Computed values

compound	space group	case	method	¹³C Fermi contact term a [MHz]	anisotropic ¹³C HFC A_aniso (A∥ = A_iso + 2A_aniso) [MHz]	spin-up minus spin-down electron count in the atom's Voronoi cell [electrons]
4H-silicon carbide	P63mc, #186	vacancy–Si defect pair (V_C–Si_C), 4H polytype, charge +1, spin 1/2, on the quasi-cubic site of C and the quasi-cubic site of C, about C1 symmetry, nucleus: C with 4 Si at 1.84 to 1.91 Å, 1.84 Å from the atom with the most spin	PBEsol on HSE06 geometries	12.6	3.23	0.034